Task: estimate the PBE+D3 result for Al$_{3}$P$_{2}$As(100) surface (No. 44) (d$_{slab}$ = 3.9 Å) (remark: doubtful: it includes the strain energy of another functional's geometry).
Answer: surface formation energy 0.83 J m⁻²

Task: estimate the DFT-PBEsol result for Pb$_{3}$Se$_{2}$Te(010) surface (No. 11) (d$_{slab}$ = 8.8 Å).
Answer: computed band gap 0.91 eV

When TiO2 (Pbca) is measured, the band gap is 3.2 eV (brookite, approximate).
Task: estimate the DFT-PBEsol result for brookite titanium dioxide.
Answer: computed minimum vertical band gap 2.334 eV

Q: What does DFT (r2SCAN) give for a neutral N vacancy (site 1 of 8) in Hf2ZrSi3N8 (P1) (28-atom cell, from the pure elements) (remark: doubtful: it includes the strain energy of another functional's geometry)?
A: The energy of formation is 3.99 eV.

Task: estimate the PW91 result for β-gallium oxide(100) surface (d$_{slab}$ = 18.2 Å).
Answer: valence band maximum below the vacuum level 7.07 eV

Task: estimate the GFN1-xTB (tight binding) result for ordered Zr$_{0.5}$Ti$_{0.5}$S$_{2}$ (No. 18).
Answer: volume per atom 19.7 Å3/atom

Task: estimate the DFT-PBE result for CrGeTe$_{2}$(10$\bar{1}$0) surface (No. 164) (d$_{slab}$ = 14.4 Å).
Answer: D(E) averaged from about 0.2 eV below to about 0.2 eV above E$_{F}$ 0.328 states/eV per atom, spin polarisation in the vicinity of the Fermi level 85.26 % and largest local spin magnetic moment μ$_{spin}$ 3.613 μ_B

Q: What does DFT (r2SCAN) give for monoclinic aluminum niobate(100) surface (d$_{slab}$ = 17.4 Å)?
A: The electron affinity χ is 4.38 eV.

Task: estimate the MACE-MPA-0 (machine-learned potential) result for BaCu$_{2}$B$_{2}$O$_{6}$ (No. 140) (remark: not the ground state).
Answer: formation enthalpy -2.04 eV atom⁻¹

Q: What does r2SCAN+D4 give for substitutional Bi on the Te site (BiTe) in ordered InTe$_{0.25}$Se$_{0.25}$S$_{0.5}$ (No. 156) (biaxially strained by -1.5% in the ordered crystal's own (0001) plane, 1 out of 4) (remark: doubtful: the moment doesn't fit the electron count, so bands are partly filled on this k-mesh)?
A: The cell spin magnetic moment is 0.556 μ_B and the largest local spin magnetic moment μ$_{spin}$ is 0.142 μ_B.

Q: What does DFT (r2SCAN) give for ScAgP$_{2}$S$_{6}$ (No. 163)?
A: The m$_{e}$* is 2.34 m_0.

Task: estimate the DFT (r2SCAN) result for a neutral O vacancy in ZnO (P42/mnm) (under +3% of biaxial strain in the (001) plane, 32-atom cell, O-rich).
Answer: energy of formation 4.23 eV

Task: estimate the hybrid DFT (HSE06) result for alpha-quartz germanium dioxide(0001) surface (d$_{slab}$ = 7.6 Å).
Answer: valence band maximum below the vacuum level 9.54 eV

Q: What does DFT-PBE give for a neutral Be vacancy (12-fold site) in Be12Ti (C2/m) (26-atom cell)?
A: The avg. 1NN radial relaxation around the defect (+ outward, − inward) is 0.013 Å and the maximum change in position of a host atom is 0.124 Å.

Task: estimate the PET-OMat-S+D3(BJ) (machine-learned potential) result for a neutral Sb antisite on the Te site (SbTe) (3-fold site) in Sb$_{2}$SeTe$_{2}$ (No. 160) (35-atom supercell, elemental reference states).
Answer: energy of formation 0.36 eV

Q: What does optB88-vdW give for a neutral N vacancy defect (VN) (next to 1 Al) in GaAlNAs (No. 156) (simulation box of 36 atoms)?
A: The D(E) averaged from about 0.4 eV below to about 0.4 eV above E$_{F}$ is 0.179 states/eV per atom.

Experiment gives GaN (P63mc) an ionisation energy of 7.5 eV (p-type; sum of electron affinity and band gap).
Q: What does PBE+D3(BJ) give for the (11$\bar{2}$0) surface plane of gallium nitride (GaN) (No. 166) (d$_{slab}$ = 9.4 Å)?
A: The valence band maximum below the vacuum level is 4.21 eV.

Q: What does DFT-PBE give for substitutional Al on the Sn site (AlSn) in SnC$_{7}$ (No. 215) (substitution level 1/4)?
A: The energy of substitution is -4.05 eV.

Q: What does DFT (r2SCAN) give for substitutional Sb on the S site (SbS) in a sheet of WSSe (substitution level 1/12) (remark: doubtful)?
A: The vacuum work function is 5.16 eV.

Q: What does PW91 give for the (10-10) surface of Ag2In3 (P-3m1) (12.4 Å film)?
A: The computed band gap is 0.00 eV.

Q: What does DFT-PBE give for substitutional Hf on the Zr site (HfZr) in ordered Zr$_{0.5}$Ti$_{0.5}$Si (No. 31) (25% Hf-doped, at a (001) biaxial strain of -3% (ordered structure's axes))?
A: The D(E) averaged from about 0.4 eV below to about 0.4 eV above E$_{F}$ is 0.355 states/eV per atom.

Q: What does DFT-PBE give for substitutional Cl on the S site (ClS) in Cs$_{4}$SnS$_{4}$ (No. 215) (substitution level 1/16)?
A: The length of lattice vector a is 7.237 Å, the d$_{avg}$ (doped site to nearest atom) is 3.445 Å and the ΔV$_{atom}$/V$_{atom}$ is 4.208 %.

Q: What does SevenNet-l3i5 (machine-learned potential) give for ordered W$_{0.5}$Mo$_{0.5}$Co$_{3}$ (No. 187)?
A: The elastic modulus C$_{44}$ is 67.59 GPa and the VRH Poisson's ratio is 0.349.

Task: estimate the DFT-PBEsol result for MoRu(11$\bar{2}$0) surface (No. 187) (d$_{slab}$ = 9.6 Å).
Answer: mean nearest-neighbour distance 2.583 Å, separation of the film's two opposite outermost atomic planes 7.973 Å and shortest interatomic distance d$_{min}$ 2.531 Å